Simulation summary

| crystal | space group | system | theory | mean outward shift of the defect site's first shell of neighbours [Å] | largest shift of a host atom [Å] |
|---|---|---|---|---|---|
| Zn₃Hg₄CdS₈ | P3m1, #156 | neutral missing mercury atom (site 3 of 4), 48 atoms/cell | r2SCAN | -0.205 | 0.264 |
| InTl₂RbBr₄ | P2/m, #10 | neutral thallium-on-bromine antisite (next to 1 In, 2 Rb and 3 Tl), 32 atoms/cell | PBEsol | 0.122 | 0.382 |
| ordered Ga₀.₇₅Al₀.₂₅As | R3m, #160 | neutral missing gallium atom (site 6 of 6), 48 atoms/cell | r2SCAN | -0.202 | 0.225 |
| MoSiC2 | P-4m2 | neutral C vacancy, 32-atom cell | r2SCAN | -0.182 | 0.356 |
| Sn₂NiCu₃Ag₂ | Pmm2, #25 | neutral nickel-on-copper antisite (next to 4 Ag, 4 Cu and 4 Sn), 32 atoms/cell | r2SCAN | -0.007 | 0.150 |
| LaK₂O₆I | Fm3̄m, #225 | neutral missing iodine atom, 40 atoms/cell | r2SCAN | 0.438 | 0.438 |
| TaCo₂LaBa₂O₈ | P4/mmm, #123 | neutral missing oxygen atom (next to 1 Ta), 28 atoms/cell | r2SCAN | 0.176 | 0.241 |
| MnFeGe | P-62m | neutral Mn vacancy, 27-atom cell | PBEsol | -0.020 | 0.182 |